First-principles data

germanium telluride (GeTe), two-dimensional crystal
functional: PBE
E_vac − E_VBM: 4.28 eV

trigonal Mg2CdZn3O6 (magnesium cadmium zinc oxide) in No. 157
functional: PBE
Hill-averaged shear modulus G_H: 38.82 GPa
isotropic Young's modulus in the Voigt–Reuss–Hill (VRH) scheme: 104.8 GPa
highest phonon frequency at q = 0 for the cell used in the calculation: 561.2 cm-1
mixing energy relative to CdZnO2 and MgZnO2 in the P3m1 structure: -10.22 meV atom⁻¹
Poisson's ratio (Hill): 0.350
polycrystalline P-wave velocity: 5.887 km s⁻¹

monoclinic Nb6O3SiC2 in No. 5
functional: PBEsol
mean bond length at the C site for 6-fold coordination: 2.286 Å
mean bond length at the Si site for 6-fold coordination: 2.402 Å

monoclinic Sn2BiSb3Te8 in No. 6, two-dimensional crystal, layer count 2
functional: rev-vdW-DF2
mean nearest-neighbour (NN) spacing: 3.071 Å
separation of the outermost nuclei along the surface normal: 25.09 Å
average spacing between adjacent layers: 13.91 Å